Computed values

ωB97X-D3(BJ) run on gas-phase addition TS for MoOCl4 + BH3 → MoH(BH2O)Cl4, singlet pathway, elementary step 1 of 2 finished: boron–hydrogen distance for the bond that the reaction cleaves = 1.21 Å, B–H Mayer BO (bond cleaved in the reaction) = 0.89, molybdenum–hydrogen distance for the bond that the reaction forms = 2.76 Å, molybdenum-hydrogen bond order from Mayer analysis for the bond that the reaction forms = 0.09, boron–oxygen distance for the bond that the reaction forms = 1.88 Å, boron-oxygen bond order from Mayer analysis for the bond that the reaction forms = 0.32
r²SCAN run on a-In-Zn-O (cation ratio In:Zn = 1:3), Zn atom (bonded to 4 O; to 5 O without the defect; 2.19 Å from the defect) at interstitial H (charge -1; as a hydroxyl; nearest metals Zn at 2.2 Å, Zn at 2.4 Å, Zn at 2.4 Å, In at 2.6 Å and Zn at 2.7 Å) (remark: such values missed their lab check; a learned potential made the glass; it may ionize in a larger cell; metals trap two of the electrons, and in HSE06 such forms are almost never as stable as charge +1; includes a lasting rearrangement of the glass) finished: ⁶⁷Zn C_Q = 14.3 MHz, ηQ = 0.82
r2SCAN+rVV10 run on α-cristobalite SiO2(101) surface with 2.4 OSi(CH3)3 and 2.4 OH groups per nm², Al atom (bonded to 2 C and Cl, and to O of the surface) of intact adsorbed AlMe2Cl, adsorbed at an areal density of 0.61/nm² (remark: one of several forms of this termination) finished: interatomic distance between bonded Al and C atoms = 1.96 Å, interatomic distance between bonded Al and Cl atoms = 2.16 Å, Al–O bond length to the surface = 1.96 Å, Δz above the uppermost heavy atom of the adsorbate-free surface = -1.7 Å
r2SCAN ΔSCF on r2SCAN+rVV10 geometries run on clean RuAl(110) surface, C atom (bonded to 3 H and B) of intact adsorbed BMe3, adsorbed at an areal density of 1.00/nm² (remark: not checked against measurements) finished: core-level C 1s binding-energy shift (relative to C bonded to 3 H and B in gaseous BMe3, after adding the adsorbate-free surface's work function) = -1.77 eV, initial-state part of the C 1s shift (relative to C bonded to 3 H and B in gaseous BMe3, after adding the adsorbate-free surface's work function) = 1.09 eV, final-state (screening) part of the C 1s shift (relative to C bonded to 3 H and B in gaseous BMe3, after adding the adsorbate-free surface's work function) = -2.86 eV
PBEsol ΔSCF on HSE06 geometries run on pseudomorphic AlAs layer on a GaAs(001) substrate, Al atom (bonded to 4 As at 2.46 Å; 6.4 Å into the AlAs from the interface) in a stack (remark: atoms' shifts narrowly missed their lab check; one small model of the interface; the frozen core made Al's shifts 12% off in test molecules) finished: ΔEB(Al 2p) referenced to the average line position inside the AlAs = 0.00 eV, initial-state Al 2p binding-energy shift with respect to the average line position in the AlAs interior = 0.00 eV, final-state contribution to the Al 2p core-level shift relative to the mean line inside the AlAs = 0.00 eV
optB88-vdW//r2SCAN+rVV10 run on bare Mo(110) slab, reaction Mo(NtBu)2(NMe2)2 → Mo(NtBu)2(NMe2)* + NMe2* (Mo(NtBu)2(NMe2)2 = bis(tert-butylimido)bis(dimethylamido)molybdenum) at a full inhibitor layer of acetylacetone (enol) (bound by Hacac → C5H7O2* + ½ H2; 3.3 per nm²), 1.54 nm² of surface per supercell (remark: not checked against measurements; from a constrained structure, not a true saddle) finished: transition-state energy referenced to the reactants at infinite separation = 4.75 eV, barrier height measured from the adsorbed state = 5.74 eV, ΔE‡ shift of the TS level by the inhibitor (inhibited − uninhibited, best site on each) = 8.78 eV
one-shot HSE06 on r2SCAN+rVV10 orbitals and geometries run on unsupported 8-cation-layer HfO2 (011) slab cleaved from the monoclinic P21/c phase, surface loading of 1 NH3 for every 37 Å² of each face (remark: not checked against measurements) finished: surface energy per unit area (mean of both faces, relative to the crystal and free NH3 at 0 K) = 0.87 J m-2, E_rel w.r.t. monoclinic P21/c bulk and NH3(g) at 0 K = 253.4 meV per cation, binding energy per adsorbed NH3 relative to the pristine film (negative for favorable binding) = -1.728 eV
r²SCAN run on hexagonal GaN, Ru_i defect, μ_tot(q = +2) = 0 μB, μ_tot(q = +1) = 1 μB (remark: one charge is never the lowest (negative U); this method missed its lab check) finished: (2+/+) charge transition level above the VBM = 2.04 eV, (2+/+) charge transition level below the CBM = 0.33 eV